Formula  System  Theory  n(gauche) for the tail bonds [per cell]  Average number of bonds to the surface [per molecule]  Average distance from the adsorbate's O to the surface Ti atoms it is bonded to [Å]
clean TiN(100) surface  ordered monolayer of the phosphonic acid C18H39O3P (R-PO(OH)2 → RPO3H* + ½ H2, R = octadecyl), 3.74 molecules per nm², 1 per cell  rev-vdW-DF2  0  2  2.07